At the transition-state theory on optB88-vdW//r2SCAN+rVV10 level, the reaction PH2(tBu) → C4H10P* + H* (by P-H scission, with the H going to the surface's O, opening one of the surface's Si-O bonds; PH2(tBu) = (tert-butyl)phosphine) on amorphous SiO2 film surface with an areal OH density of 4.1/nm² (surface cell area 1.45 nm², p = 10 Pa) (remark: r2SCAN+rVV10 missed its lab check on sticking probabilities; a lower path may exist; one patch of a glass that a learned potential made; the slab has a lower form; with estimated vibrations) shows an Arrhenius E_a of the reaction from the adsorbed state at 250 °C of 2.51 eV, a common logarithm of the forward reaction rate coefficient (per second, from the adsorbed state) at 250 °C of -13.0, a log10 of the rate constant of the reverse reaction in s⁻¹ at 250 °C of 2.2 and a log10 of the site-normalized forward reaction rate in s⁻¹ at 250 °C, treating the reaction as irreversible of -16.5.
At the transition-state theory on optB88-vdW//r2SCAN+rVV10 level, the reaction butanal → C4H8O* (in which the surface's Si-N bond parts) on amorphous Si3N4 with 4.3 NH2 and 4.3 NH per nm² (1.16 nm² cell, gas at 10 Pa) (remark: r2SCAN+rVV10 missed its lab check on sticking probabilities; its edge-sharing tetrahedra may be unusually reactive; one patch of a glass that a learned potential made; the slab has a lower form) shows an Arrhenius E_a of the reaction from the adsorbed state at 250 °C of 0.90 eV, a common logarithm of the forward reaction rate coefficient (per second, from the adsorbed state) at 250 °C of 2.5, a log10 of the rate constant of the reverse reaction in s⁻¹ at 250 °C of -2.4 and a log10 of the site-normalized forward reaction rate in s⁻¹ at 250 °C, treating the reaction as irreversible of -3.5.
At the transition-state theory on optB88-vdW//r2SCAN+rVV10 level, the reaction Ru(tmm)(CO)3 → Ru(tmm)(CO)2* + CO* (Ru(tmm)(CO)3 = tricarbonyl(trimethylenemethane)ruthenium) at a full inhibitor layer of methanethiol (bound by MeSH → CH3S* + ½ H2; 6.3 per nm²) on clean Ru(0001) (surface cell area 1.57 nm², p = 10 Pa) (remark: not checked against measurements; from a constrained structure, not a true saddle; the inhibitors move aside, over an unknown barrier; the top may be a constrained point on the way into the layer; with estimated vibrations) shows an Arrhenius E_a of the reaction from the adsorbed state at 250 °C of 1.95 eV, a common logarithm of the forward reaction rate coefficient (per second, from the adsorbed state) at 250 °C of -5.9 and a log10 of the site-normalized forward reaction rate in s⁻¹ at 250 °C, treating the reaction as irreversible of -16.5.
At the transition-state theory on optB88-vdW//r2SCAN+rVV10 level, the reaction Mo(CO)6 → Mo(CO)5* + CO at a full inhibitor layer of trichloro(propyl)silane (bound by Si(nPr)Cl3 + H* → SiC3H7Cl2* + HCl; 2.7 per nm²), less one molecule per cell, on amorphous Al2O3 with 7.2 OH per nm² (1.11 nm² cell, gas at 10 Pa) (remark: not checked against measurements; an unconfirmed saddle; one patch of a glass that a learned potential made; the slab has a lower form; with estimated vibrations) shows an Arrhenius E_a of the reaction from the adsorbed state at 250 °C of 1.52 eV, a common logarithm of the forward reaction rate coefficient (per second, from the adsorbed state) at 250 °C of -2.9, a log10 of the rate constant of the reverse reaction in s⁻¹ at 250 °C of 6.9 and a log10 of the reaction probability at 250 °C of -10.4.
At the transition-state theory on r2SCAN+rVV10 level, the reaction Zr(NMe2)4 → C8H23N4Zr* + H* (by C-H scission; Zr(NMe2)4 = tetrakis(dimethylamido)zirconium) at a full inhibitor layer of acetic acid (bound by AcOH → C2H3O2* + ½ H2; 7.4 per nm²) on clean W(110) (surface cell area 1.48 nm², p = 10 Pa) (remark: not checked against measurements; the inhibitors move aside, over an unknown barrier; with estimated vibrations) shows an Arrhenius E_a of the reaction from the adsorbed state at 250 °C of 2.40 eV, a log10(ν / s⁻¹) of the reaction out of the adsorbed state at 250 °C of 8.0, a common logarithm of the forward reaction rate coefficient (per second, from the adsorbed state) at 250 °C of -15.1, a log10 of the rate constant of the reverse reaction in s⁻¹ at 250 °C of 2.1 and a log10 of the reaction probability at 250 °C of -29.3.